DFT results

crystal & space group & case & functional & remark & highest phonon wavenumber at q = 0 (without LO–TO splitting) [cm-1] \\
\hline
Ca-Ni-Sn compound CaNiSn & P4/nmm, no. 129 & - & SevenNet-l3i5 (machine-learned potential) & without LO-TO splitting & 163 \\
InSrS$_2$Cl & C2/m, no. 12 & - & PET-MAD-S 1.6 (machine-learned potential) & without LO-TO splitting & 314 \\
Ta2Co & I4/mcm & - & DFT-r2SCAN & without LO-TO splitting & 328 \\
Cs3Bi3Te2SSe3 & Cm & - & DFT-HSE06 & without LO-TO splitting & 226 \\
Na$_2$AgAuSe$_2$ (sodium silver gold selenide) & P$\bar{6}$m2, no. 187 & - & DFT-r2SCAN & without LO-TO splitting & 185 \\
ZnCd$_3$STe$_3$ & R3m, no. 160 & - & DFT-PBEsol & without LO-TO splitting & 268 \\
MgHf2C & R3m & - & DFT-PBEsol & without LO-TO splitting & 611 \\
NaSrInF$_6$ (sodium strontium indium fluoride) & P312, no. 149 & in the unit cell of NaSrGaF$_6$ & DFT-PBEsol & without LO-TO splitting & 520 \\
Cd$_2$AgCuBa$_2$S$_5$ & Cm, no. 8 & +0.75% (001) biaxial strain & DFT-HSE06 & without LO-TO splitting & 302 \\
Mo-Cu compound MoCu$_2$ & R$\bar{3}$m, no. 166 & - & DFT-PBEsol & without LO-TO splitting & 232 \\
Y3As2Bi & P-3m1 & - & DFT-r2SCAN & without LO-TO splitting & 203 \\
Si$_5$C & P3m1, no. 156 & -0.8% (0001) biaxial strain & MACE-MPA-0 (machine-learned potential) & without LO-TO splitting & 641 \\